Simulation summary

Within PBE, the (110) NaCr2S4 surface (P2/m, #10) (9.0 Å film) is found to have a surface energy of 0.4 J/m².